{"compound": "yttrium hexaboride", "space_group": "Pm-3m", "system": "Cr replacing Y, 1 in 4", "method": "r²SCAN", "remark": "doubtful: the result may have an error that comes from the set-up or the analysis", "⟨d⟩ from the doped site to its 24 NNs [Å]": 3.099}